{"compound": "gas-phase dissociative electron attachment e⁻ + Mg(NEt2)(OH) → Mg(NEt2)⁻ + OH", "method": "r²SCAN-D4//ωB97X-D3(BJ)", "remark": "not checked against measurements", "thermochemical threshold at 0 K [eV]": 3.60}
{"compound": "a free-standing (111) film of 5 cation layers cut from monoclinic (P21/c) ZrO2", "system": "with 2 × (O replaced by 2 F) on each face per 49 Å² cell", "method": "r²SCAN+rVV10", "remark": "not checked against measurements", "mean F–cation distance for F atoms bonded to 1 cation at the surface [angstrom]": 1.91, "average net Bader charge of F with 1 cation neighbor at the surface [e]": -0.69, "mean d(M–F_2c) at the surface [angstrom]": 2.14, "average Bader charge of 2-fold coordinated surface F [e]": -0.76, "mean d(M–O_3c) at the surface [angstrom]": 2.13, "average Bader charge of 3-fold coordinated surface O [e]": -1.30}
{"compound": "the gas-phase reaction SiBr3CH3 → SiBr2CH2 + HBr", "method": "RPBE//PBE0-D3(BJ)", "remark": "the same calculation in ωB97M-V missed its lab check on main-group barriers; the saddle lies below the separated products", "single-step activation enthalpy at 298 K [kJ mol⁻¹]": 278.8}
{"compound": "MoF6 adsorbate on Mo(110)", "method": "rev-vdW-DF2", "remark": "an adsorbed state has a lower form, perhaps behind a barrier", "nearest-neighbor distance from adsorbate Mo to surface Mo [angstrom]": 3.34, "shortest adsorbate-to-substrate F–Mo bond distance [angstrom]": 2.04, "maximum Mo–F bond distance in the adsorbate [angstrom]": 2.07}
{"compound": "surface reaction CH3N(C)CH2CHNC_ads → CH3N(C)CH2CH_ads + CN_ads at the Al/Co-terminated (110) surface of CoAl", "method": "harmonic transition-state theory on rev-vdW-DF2", "remark": "this method missed its lab check on barriers; the program warned about an electronic state", "log10 of the reverse reaction rate per site in s⁻¹ at unit coverages and 300 °C": 2.1}
{"compound": "Si(110) terminated by one H atom per outermost Si atom", "system": "reaction Si-H* + MoO2Cl2 → Si-MoO2Cl* + HCl (ligand exchange on a hydrogen-ended surface), 1.25 nm² slab cell", "method": "rev-vdW-DF2//r²SCAN+rVV10", "remark": "not checked against measurements", "forward reaction barrier from the adsorbed state [eV]": 1.78, "TS energy vs. separated reactants [eV]": 1.46, "backward barrier from the adsorbed products [eV]": 0.85, "overall energy barrier including desorption (largest rise from any state to a later one) [eV]": 1.78}
{"compound": "bare TiN(100)", "system": "reaction Ru(tmm)(CO)3 → Ru(tmm)(CO)2* + CO* (Ru(tmm)(CO)3 = tricarbonyl(trimethylenemethane)ruthenium) at a full inhibitor layer of 1-hexyne (bound by BuCCH → C6H9* + ½ H2; 5.6 per nm²), less one molecule per cell,, 1.78 nm² cell", "method": "rev-vdW-DF2//r²SCAN+rVV10", "remark": "not checked against measurements", "ΔE_rxn (separated reactants → adsorbed products) [eV]": 0.25}
{"compound": "an extra Ge atom in amorphous Al2O3", "system": "charge +3, Fermi level at mid-gap, mean over cells' lowest sites", "method": "HSE06 on r²SCAN geometries", "remark": "not checked against measurements; a learned potential made the glass", "incorporation energy relative to an isolated Ge atom [eV]": -1.17}